{"formula": "tetragonal Ca5PdAg4", "sg": "P4/mmm, #123", "case": "-0.5% uniaxial strain along [100]", "xc": "GGA-PBEsol", "volume per atom [Å^3/atom]": 23.4}